Simulation summary

With r²SCAN+rVV10, we obtain for NbAlB4 (P6/mmm) a shear modulus of elasticity of 189 GPa and a Young's modulus of 447 GPa.

Calculations on U2IrC2 (I4/mmm) with r²SCAN yield a shear modulus of elasticity of 60 GPa and a Young's modulus of 163 GPa.

Calculations on MoBe16Sn7Ge8As32 (P-4) with r²SCAN yield a shear modulus of elasticity of 50 GPa and a Young's modulus of 122 GPa.

With r²SCAN, we obtain for ScCu17Ag (R3m) a shear modulus of elasticity of 47 GPa and a Young's modulus of 126 GPa.